Calculated properties

Calculations on gaseous MoO2MeCl (name: chloro(methyl)dioxomolybdenum) with binary-encounter-Bethe (BEB) theory on G0W0 levels//ωB97X-D3(BJ) (remark: not checked against measurements) yield a total electron-impact ionization cross section at 100 eV of 13.4 Å², a total electron-impact ionization cross section at 200 eV of 11.1 Å², a total electron-impact ionization cross section at 500 eV of 6.68 Å² and a total electron-impact ionization cross section at 1000 eV of 4.09 Å².
Calculations on gaseous ReF4 (name: rhenium tetrafluoride) with binary-encounter-Bethe (BEB) theory on G0W0 levels//ωB97X-D3(BJ) (remark: not checked against measurements) yield a total electron-impact ionization cross section at 100 eV of 9.33 Å², a total electron-impact ionization cross section at 200 eV of 8.50 Å², a total electron-impact ionization cross section at 500 eV of 5.60 Å² and a total electron-impact ionization cross section at 1000 eV of 3.56 Å².
Calculations on gaseous Al(OEt)3 (name: triethoxoaluminium) with binary-encounter-Bethe (BEB) theory on G0W0 levels//ωB97X-D3(BJ) (remark: not checked against measurements) yield a total electron-impact ionization cross section at 100 eV of 25.0 Å², a total electron-impact ionization cross section at 200 eV of 20.2 Å², a total electron-impact ionization cross section at 500 eV of 12.0 Å² and a total electron-impact ionization cross section at 1000 eV of 7.31 Å².
With binary-encounter-Bethe (BEB) theory on G0W0 levels//ωB97X-D3(BJ), we obtain for gaseous SiCl3(OSiMe3) (name: trichloro(trimethylsiloxy)silane) (remark: not checked against measurements) a total electron-impact ionization cross section at 100 eV of 25.5 Å², a total electron-impact ionization cross section at 200 eV of 19.9 Å², a total electron-impact ionization cross section at 500 eV of 11.5 Å² and a total electron-impact ionization cross section at 1000 eV of 6.91 Å².
Calculations on gaseous CoF2 (name: cobalt difluoride) with binary-encounter-Bethe (BEB) theory on G0W0 levels//ωB97X-D3(BJ) (remark: not checked against measurements) yield a total electron-impact ionization cross section at 100 eV of 5.89 Å², a total electron-impact ionization cross section at 200 eV of 5.62 Å², a total electron-impact ionization cross section at 500 eV of 3.92 Å² and a total electron-impact ionization cross section at 1000 eV of 2.57 Å².
Calculations on gaseous SbO(OH) (name: hydroxooxoantimony) with binary-encounter-Bethe (BEB) theory on G0W0 levels//ωB97X-D3(BJ) (remark: not checked against measurements) yield a total electron-impact ionization cross section at 100 eV of 7.81 Å², a total electron-impact ionization cross section at 200 eV of 6.36 Å², a total electron-impact ionization cross section at 500 eV of 3.81 Å² and a total electron-impact ionization cross section at 1000 eV of 2.33 Å².
Calculations on gaseous WO2(OtBu)2 (name: bis(tert-butoxo)dioxotungsten) with binary-encounter-Bethe (BEB) theory on Hartree-Fock orbitals with an ωB97M-V threshold (remark: not checked against measurements) yield a total electron-impact ionization cross section at 100 eV of 28.1 Å², a total electron-impact ionization cross section at 200 eV of 23.3 Å², a total electron-impact ionization cross section at 500 eV of 14.1 Å² and a total electron-impact ionization cross section at 1000 eV of 8.69 Å².
With binary-encounter-Bethe (BEB) theory on G0W0 levels//ωB97X-D3(BJ), we obtain for gaseous BHEt2 (name: diethylborane) (remark: not checked against measurements) a total electron-impact ionization cross section at 100 eV of 14.1 Å², a total electron-impact ionization cross section at 200 eV of 11.0 Å², a total electron-impact ionization cross section at 500 eV of 6.36 Å² and a total electron-impact ionization cross section at 1000 eV of 3.83 Å².